Computed values

| compound | symmetry | case | observed | method | remark | CBM depth below vacuum [eV] |
|---|---|---|---|---|---|---|
| trigonal Hg3SeTe2 | P3m1 | (11-20) slab, t_film = 9.0 Å | - | hybrid DFT (HSE06) | - | 4.22 |
| trigonal HfSSe | P3m1 | two-dimensional crystal, 4 ML | - | PBE+D3(BJ) | - | 5.08 |
| rhombohedral CdInAlO4 | R3m | (11-20) slab, t_film = 5.0 Å | - | DFT (PBE) | - | 4.72 |
| rhombohedral BiSbTe3 | R3m | two-dimensional crystal, 1-layer | - | HSE06@PBE | doubtful | 4.08 |
| rutile SnO2 | - | (100) slab, t_film = 9.7 Å | SnO2 (P42/mnm): electron affinity = 4.8 eV | HSE06@PBE | - | 6.45 |
| monoclinic GeSiN2O | Cm | (010) slab, t_film = 4.5 Å | - | r2SCAN+rVV10 | - | 5.34 |
| PbS | - | (110) surface slab, ca. 8 Å thick | - | rev-vdW-DF2 | - | 3.56 |
| 1T-SnS2 | - | two-dimensional crystal, 4 ML | SnS2 (P-3m1): electron affinity = 4.16 eV (single crystal, 300 K, slight surface contamination, possible band bending, XPS and IPES) | DFT (r2SCAN) | - | 5.16 |
| tetragonal LaBiOSe2 | P4/nmm | (100) slab, t_film = 8.2 Å | - | HSE06@PBE | - | 4.03 |
| monoclinic ordered Sb2S1.5Te1.5 | C2/m | (010) slab, t_film = 8.2 Å | - | HSE06+D3(BJ) | - | 3.72 |
| monoclinic In2AlP2As | Cm | (010) slab, t_film = 6.2 Å | - | PBE0@PBE | - | 4.10 |
| rhombohedral GaTaC2 | R3m | (11-20) slab, t_film = 8.6 Å | - | DFT (PBE) | - | 3.68 |